Calculated properties

| formula | space group | case | functional | remark | result |
|---|---|---|---|---|---|
| tungsten monocarbide (WC) | P-6m2, no. 187 | free-standing 1.06 nm diameter [0001] nanowire, 24 atoms/cell, cell formula W12C12, 300 K, I ∥ wire axis | PBEsol + non-self-consistent spin-orbit coupling on rescaled r2SCAN geometries | not checked against measurements; functionals differ widely on its moments | ballistic-limit conductance (chemical potential shift Δμ = -0.2 eV) 9.13 G₀; ballistic-limit conductance (chemical potential shift Δμ = -0.1 eV) 8.72 G₀; ballistic-limit conductance (chemical potential shift Δμ = +0.1 eV) 9.98 G₀; ballistic-limit conductance (chemical potential shift Δμ = +0.2 eV) 9.50 G₀ |
| cobalt monosilicide (CoSi) | P2_13, no. 198 | free-standing 0.59 nm diameter [111] nanowire, 20 atoms/cell, cell formula Co10Si10, 300 K, I ∥ wire axis | r²SCAN | not checked against measurements; a lower magnetic state may have been missed; magnetic here, unlike the bulk, perhaps spuriously | Sharvin conductance 1.12 G₀; Sharvin conductance per unit cross section GSh/A 0.312 ×10¹⁵ S/m²; specific ballistic conductance (G/A) divided by its bulk value 4.63; (σ/τ)/(σ/τ)_bulk at equal constant τ 7.89; percentage of ballistic conductance carried by majority-spin electrons 1.0 % |
| nickel monosilicide (NiSi) | Pnma, no. 62 | free-standing 0.6 nm diameter [010] nanowire, 8 atoms/cell, cell formula Ni4Si4, 300 K, I ∥ wire axis | r²SCAN | not checked against measurements | ballistic-limit conductance (chemical potential shift Δμ = -0.2 eV) 1.59 G₀; ballistic-limit conductance (chemical potential shift Δμ = -0.1 eV) 2.75 G₀; ballistic-limit conductance (chemical potential shift Δμ = +0.1 eV) 4.72 G₀; ballistic-limit conductance (chemical potential shift Δμ = +0.2 eV) 2.97 G₀ |
| moly disilicide (MoSi2) | I4/mmm, no. 139 | free-standing 0.82 nm diameter [110] nanowire, 18 atoms/cell, cell formula Mo6Si12, 300 K, I ∥ wire axis | r²SCAN | not checked against measurements; magnetic here, unlike the bulk, perhaps spuriously; functionals differ widely on its moments; its moments gain little, and may vanish with more k-points | Sharvin conductance 4.37 G₀; Sharvin conductance per unit cross section GSh/A 0.637 ×10¹⁵ S/m²; specific ballistic conductance (G/A) divided by its bulk value 5.66; (σ/τ)/(σ/τ)_bulk at equal constant τ 4.86; percentage of ballistic conductance carried by majority-spin electrons 53 % |
| gold (Au) | Fm-3m, no. 225 | free-standing 0.57 nm diameter [100] nanowire, 6-atom repeat unit, axial transport at 300 K | PBEsol + non-self-consistent spin-orbit coupling on rescaled r2SCAN geometries | not checked against measurements; partly reconstructed from the ideal cut | Sharvin conductance 3.01 G₀; Sharvin conductance per unit cross section GSh/A 0.933 ×10¹⁵ S/m²; specific ballistic conductance (G/A) divided by its bulk value 1.06; (σ/τ)/(σ/τ)_bulk at equal constant τ 1.04 |
| cobalt metal (Co) | P6_3/mmc, no. 194 | free-standing 0.43 nm diameter [10-10] nanowire, 6-atom repeat unit, axial transport at 300 K | r2SCAN on rescaled PBEsol geometries | not checked against measurements; a lower magnetic state may have been missed | ballistic-limit conductance (chemical potential shift Δμ = -0.2 eV) 2.07 G₀; ballistic-limit conductance (chemical potential shift Δμ = -0.1 eV) 2.00 G₀; ballistic-limit conductance (chemical potential shift Δμ = +0.1 eV) 2.33 G₀; ballistic-limit conductance (chemical potential shift Δμ = +0.2 eV) 2.57 G₀ |
| molybdenum monophosphide (MoP) | P-6m2, no. 187 | free-standing 1.58 nm diameter [2-1-10] nanowire, 44 atoms/cell, cell formula Mo22P22, 300 K, I ∥ wire axis | PBEsol on rescaled r2SCAN geometries | not checked against measurements; functionals differ widely on its moments; the k-mesh may miscount a channel | Sharvin conductance 10.7 G₀; Sharvin conductance per unit cross section GSh/A 0.430 ×10¹⁵ S/m²; specific ballistic conductance (G/A) divided by its bulk value 0.684; (σ/τ)/(σ/τ)_bulk at equal constant τ 0.315 |
| Mo3Al | Pm-3n, no. 223 | free-standing 0.79 nm diameter [100] nanowire, 16 atoms/cell, cell formula Al4Mo12, 300 K, I ∥ wire axis | RPBE on rescaled r2SCAN geometries | not checked against measurements | ballistic-limit conductance (chemical potential shift Δμ = -0.2 eV) 5.31 G₀; ballistic-limit conductance (chemical potential shift Δμ = -0.1 eV) 6.18 G₀; ballistic-limit conductance (chemical potential shift Δμ = +0.1 eV) 7.05 G₀; ballistic-limit conductance (chemical potential shift Δμ = +0.2 eV) 6.20 G₀ |
| ruthenium monosilicide (RuSi) | Pm-3m, no. 221 | free-standing 0.43 nm diameter [111] nanowire, 6 atoms/cell, cell formula Ru3Si3, 300 K, I ∥ wire axis | r²SCAN | not checked against measurements; magnetic here, unlike the bulk, perhaps spuriously | Sharvin conductance 2.08 G₀; Sharvin conductance per unit cross section GSh/A 1.09 ×10¹⁵ S/m²; specific ballistic conductance (G/A) divided by its bulk value 2.51; (σ/τ)/(σ/τ)_bulk at equal constant τ 1.43; percentage of ballistic conductance carried by majority-spin electrons 48 % |
| titanium disilicide (TiSi2) | Cmcm, no. 63 | free-standing 0.55 nm diameter [100] nanowire, 6 atoms/cell, cell formula Ti2Si4, 300 K, I ∥ wire axis | r²SCAN | not checked against measurements; magnetic here, unlike the bulk, perhaps spuriously | Sharvin conductance 1.50 G₀; Sharvin conductance per unit cross section GSh/A 0.483 ×10¹⁵ S/m²; specific ballistic conductance (G/A) divided by its bulk value 1.33; (σ/τ)/(σ/τ)_bulk at equal constant τ 1.32; percentage of ballistic conductance carried by majority-spin electrons 33 % |
| titanium monoaluminide (TiAl) | P4/mmm, no. 123 | free-standing 0.45 nm diameter [100] nanowire, indices of the four-atom cell, 4 atoms per repeat, as Al2Ti2, 300 K, current along the wire | RPBE on rescaled r2SCAN geometries | not checked against measurements | ballistic-limit conductance (chemical potential shift Δμ = -0.2 eV) 2.01 G₀; ballistic-limit conductance (chemical potential shift Δμ = -0.1 eV) 1.98 G₀; ballistic-limit conductance (chemical potential shift Δμ = +0.1 eV) 1.82 G₀; ballistic-limit conductance (chemical potential shift Δμ = +0.2 eV) 1.09 G₀ |
| PtAl | P2_13, no. 198 | free-standing 0.61 nm diameter [110] nanowire, 14 atoms/cell, cell formula Al7Pt7, 300 K, I ∥ wire axis | PBEsol + non-self-consistent spin-orbit coupling on rescaled r2SCAN geometries | not checked against measurements; partly reconstructed from the ideal cut | ballistic-limit conductance (chemical potential shift Δμ = -0.2 eV) 2.65 G₀; ballistic-limit conductance (chemical potential shift Δμ = -0.1 eV) 2.24 G₀; ballistic-limit conductance (chemical potential shift Δμ = +0.1 eV) 2.37 G₀; ballistic-limit conductance (chemical potential shift Δμ = +0.2 eV) 3.04 G₀ |
| ruthenium monoaluminide (RuAl) | Pm-3m, no. 221 | free-standing 0.44 nm diameter [111] nanowire, 6 atoms/cell, cell formula Al3Ru3, 300 K, I ∥ wire axis | r²SCAN | not checked against measurements; magnetic here, unlike the bulk, perhaps spuriously | Sharvin conductance 1.89 G₀; Sharvin conductance per unit cross section GSh/A 0.952 ×10¹⁵ S/m²; specific ballistic conductance (G/A) divided by its bulk value 0.686; (σ/τ)/(σ/τ)_bulk at equal constant τ 0.495; percentage of ballistic conductance carried by majority-spin electrons 35 % |
| copper dialuminide (CuAl2) | I4/mcm, no. 140 | free-standing 0.62 nm diameter [110] nanowire, 18 atoms/cell, cell formula Al12Cu6, 300 K, I ∥ wire axis | PBEsol on rescaled r2SCAN geometries | not checked against measurements; run without spin, though it may be magnetic | Sharvin conductance 5.43 G₀; Sharvin conductance per unit cross section GSh/A 1.37 ×10¹⁵ S/m²; specific ballistic conductance (G/A) divided by its bulk value 1.53; (σ/τ)/(σ/τ)_bulk at equal constant τ 1.22 |
| RhSi | P213 | free-standing 0.45 nm diameter [111] nanowire, 10 atoms per repeat, as Rh5Si5, 300 K, current along the wire | PBEsol on rescaled r2SCAN geometries | not checked against measurements; partly reconstructed from the ideal cut; very sensitive to the Fermi level | Sharvin conductance 1.27 G₀; Sharvin conductance per unit cross section GSh/A 0.626 ×10¹⁵ S/m²; specific ballistic conductance (G/A) divided by its bulk value 6.10; (σ/τ)/(σ/τ)_bulk at equal constant τ 7.20 |
| Os | P63/mmc | free-standing 1.5 nm diameter [0001] nanowire, 54 atoms per repeat, 300 K, current along the wire | RPBE on rescaled r2SCAN geometries | not checked against measurements; functionals differ widely on its moments; the k-mesh may miscount a channel | Sharvin conductance 20.1 G₀; Sharvin conductance per unit cross section GSh/A 0.870 ×10¹⁵ S/m²; specific ballistic conductance (G/A) divided by its bulk value 0.615; (σ/τ)/(σ/τ)_bulk at equal constant τ 0.250; percentage of ballistic conductance carried by majority-spin electrons 44 % |
| cobalt monoaluminide (CoAl) | Pm-3m, no. 221 | free-standing 1.26 nm diameter [111] nanowire, 54 atoms/cell, cell formula Al27Co27, 300 K, I ∥ wire axis | RPBE on rescaled PBEsol geometries | not checked against measurements; functionals differ widely on its moments; the k-mesh may miscount a channel | ballistic-limit conductance (chemical potential shift Δμ = -0.2 eV) 8.13 G₀; ballistic-limit conductance (chemical potential shift Δμ = -0.1 eV) 7.71 G₀; ballistic-limit conductance (chemical potential shift Δμ = +0.1 eV) 9.07 G₀; ballistic-limit conductance (chemical potential shift Δμ = +0.2 eV) 8.53 G₀ |
| Pt | Fm-3m | free-standing 0.74 nm diameter [110] nanowire, 8 atoms per repeat, 300 K, current along the wire | RPBE on rescaled PBEsol geometries | not checked against measurements; functionals differ widely on its moments | Sharvin conductance 7.51 G₀; Sharvin conductance per unit cross section GSh/A 1.29 ×10¹⁵ S/m²; specific ballistic conductance (G/A) divided by its bulk value 0.643; (σ/τ)/(σ/τ)_bulk at equal constant τ 0.490; percentage of ballistic conductance carried by majority-spin electrons 43 % |
| iridium (Ir) | Fm-3m, no. 225 | free-standing 0.81 nm diameter [111] nanowire, 24-atom repeat unit, axial transport at 300 K | RPBE on rescaled r2SCAN geometries | not checked against measurements; functionals differ widely on its moments; the k-mesh may miscount a channel; very sensitive to the Fermi level | ballistic-limit conductance (chemical potential shift Δμ = -0.2 eV) 4.74 G₀; ballistic-limit conductance (chemical potential shift Δμ = -0.1 eV) 4.21 G₀; ballistic-limit conductance (chemical potential shift Δμ = +0.1 eV) 2.80 G₀; ballistic-limit conductance (chemical potential shift Δμ = +0.2 eV) 3.27 G₀ |
| copper (Cu) | Fm-3m, no. 225 | free-standing 0.45 nm diameter [100] nanowire, 5-atom repeat unit, axial transport at 300 K | r²SCAN | not checked against measurements; very sensitive to the Fermi level | Sharvin conductance 1.39 G₀; Sharvin conductance per unit cross section GSh/A 0.674 ×10¹⁵ S/m²; specific ballistic conductance (G/A) divided by its bulk value 0.609; (σ/τ)/(σ/τ)_bulk at equal constant τ 0.339 |
| TaAs | I41md | free-standing 1.28 nm diameter [110] nanowire, 36 atoms per repeat, as Ta18As18, 300 K, current along the wire | r²SCAN | not checked against measurements; partly reconstructed from the ideal cut; the k-mesh may miscount a channel | Sharvin conductance 3.62 G₀; Sharvin conductance per unit cross section GSh/A 0.219 ×10¹⁵ S/m²; specific ballistic conductance (G/A) divided by its bulk value 4.99; (σ/τ)/(σ/τ)_bulk at equal constant τ 1.93 |
| Ru | P63/mmc | free-standing 0.94 nm diameter [10-10] nanowire, 24 atoms per repeat, 300 K, current along the wire | PBEsol + non-self-consistent spin-orbit coupling on rescaled r2SCAN geometries | not checked against measurements; functionals differ widely on its moments | ballistic-limit conductance (chemical potential shift Δμ = -0.2 eV) 5.42 G₀; ballistic-limit conductance (chemical potential shift Δμ = -0.1 eV) 5.97 G₀; ballistic-limit conductance (chemical potential shift Δμ = +0.1 eV) 6.16 G₀; ballistic-limit conductance (chemical potential shift Δμ = +0.2 eV) 4.85 G₀ |
| iridium monosilicide (IrSi) | Pnma, no. 62 | free-standing 0.59 nm diameter [001] nanowire, 12 atoms/cell, cell formula Ir6Si6, 300 K, I ∥ wire axis | RPBE on rescaled r2SCAN geometries | not checked against measurements; partly reconstructed from the ideal cut; its moments gain little, and may vanish with more k-points | ballistic-limit conductance (chemical potential shift Δμ = -0.2 eV) 2.22 G₀; ballistic-limit conductance (chemical potential shift Δμ = -0.1 eV) 2.47 G₀; ballistic-limit conductance (chemical potential shift Δμ = +0.1 eV) 2.01 G₀; ballistic-limit conductance (chemical potential shift Δμ = +0.2 eV) 1.89 G₀ |
| niobium metal (Nb) | Im-3m, no. 229 | free-standing 1.73 nm diameter [111] nanowire, 37-atom repeat unit, axial transport at 300 K | r²SCAN | not checked against measurements; magnetic here, unlike the bulk, perhaps spuriously; functionals differ widely on its moments; its moments gain little, and may vanish with more k-points; another spin state competes; the k-mesh may miscount a channel | ballistic-limit conductance (chemical potential shift Δμ = -0.2 eV) 26.8 G₀; ballistic-limit conductance (chemical potential shift Δμ = -0.1 eV) 26.1 G₀; ballistic-limit conductance (chemical potential shift Δμ = +0.1 eV) 26.5 G₀; ballistic-limit conductance (chemical potential shift Δμ = +0.2 eV) 23.9 G₀ |